At the r2SCAN+rVV10 level, orthorhombic LaHfSbO6 (Pna21, no. 33) shows an average volume per atom of 13.3 A^3/atom.